Simulation summary

Ca2Ir4ZnGa3 in P-4m2, neutral H interstitial, 40-atom cell; DFT-PBEsol; mean density of states in a window of roughly ±0.4 eV centred on E_F: 0.391 states/eV per atom
Sc₃Zr₃MnSb₂ in P6̄2m; DFT-PBEsol (remark: doubtful: it relaxed to a cell whose proportions differ from the given one's by over 8%); mean density of states in a window of roughly ±0.4 eV centred on E_F: 1.099 states/eV per atom; spin polarisation of the electronic states near the Fermi level: 2.51 %; G_H: 36.71 GPa; Young's modulus (Voigt–Reuss–Hill average): 96.84 GPa; elastic tensor component C11: 148.0 GPa; elastic tensor component C12: 96.48 GPa
Cr₅Ir in P4/mmm; DFT-r2SCAN (remark: doubtful); mean density of states in a window of roughly ±0.4 eV centred on E_F: 0.656 states/eV per atom; spin polarisation of the electronic states near the Fermi level: 76.25 %; maximum spin magnetic moment on a single atom: 2.632 μB
AgGaO2 in I-42d; DFT-PBEsol; mean density of states in a window of roughly ±0.4 eV centred on E_F: 0.379 states/eV per atom
Sc₂Cu₂In in P4/mbm, Pt_{Cu} center, substituted fraction x = 1/12; r2SCAN+SOC; mean density of states in a window of roughly ±0.4 eV centred on E_F: 0.617 states/eV per atom
WMo₅N₆ in R32, Sb_{Mo} center (site 1 of 3), substituted fraction x = 1/20; r2SCAN+SOC; mean density of states in a window of roughly ±0.4 eV centred on E_F: 0.506 states/eV per atom
Zr₅In in P6̄2m; rev-vdW-DF2; mean density of states in a window of roughly ±0.4 eV centred on E_F: 1.048 states/eV per atom
Hf₃Fe₈Ga in Cm, neutral Vac_{Fe} center (site 3 of 4), calculated in a cell of 36 atoms; MS1; mean density of states in a window of roughly ±0.4 eV centred on E_F: 0.741 states/eV per atom; spin polarisation of the electronic states near the Fermi level: -16.88 %; total magnetic moment per cell: 40.88 μB; maximum spin magnetic moment on a single atom: 2.281 μB
bcc Cr; DFT-HSE06; mean density of states in a window of roughly ±0.4 eV centred on E_F: 0.433 states/eV per atom
marcasite-type RuN₂, B_{N} center, substituted fraction x = 1/16; DFT-r2SCAN; mean density of states in a window of roughly ±0.4 eV centred on E_F: 0.415 states/eV per atom
Hf₂ZrIrAu₂Al₃ in Amm2, Na_{Zr} center, substituted fraction x = 1/4; DFT-PBEsol; mean density of states in a window of roughly ±0.4 eV centred on E_F: 0.553 states/eV per atom
Mg₃Y₃CuSi₂ in P6̄2m, Hf_{Y} center, substituted fraction x = 1/9; DFT-r2SCAN; mean density of states in a window of roughly ±0.4 eV centred on E_F: 0.382 states/eV per atom
CaPd₆As₄ in P6̄m2, Si_{As} center (9-fold site), substituted fraction x = 1/12; DFT-PBEsol; mean density of states in a window of roughly ±0.4 eV centred on E_F: 0.518 states/eV per atom
InPd₄Sb₃ in Imm2; DFT-PBEsol; mean density of states in a window of roughly ±0.4 eV centred on E_F: 0.451 states/eV per atom; G_H: 31.63 GPa; Young's modulus (Voigt–Reuss–Hill average): 87.36 GPa; VRH Poisson's ratio: 0.381; polycrystalline longitudinal elastic wave velocity v_l: 4.174 km s⁻¹; transverse wave speed c_T in a polycrystalline solid: 1.831 km s⁻¹
L12 MnNi3 in Pm-3m; DFT (LDA); mean density of states in a window of roughly ±0.4 eV centred on E_F: 1.292 states/eV per atom; spin polarisation of the electronic states near the Fermi level: 23.97 %; maximum spin magnetic moment on a single atom: 2.932 μB [measured: ordered moment = 3.2 μB (for Mn, ordered alloy)]
Hf₇TiC₂N₂ in Pmm2, Zr_{Hf} center (site 4 of 5), substituted fraction x = 1/21; DFT-HSE06; mean density of states in a window of roughly ±0.4 eV centred on E_F: 0.362 states/eV per atom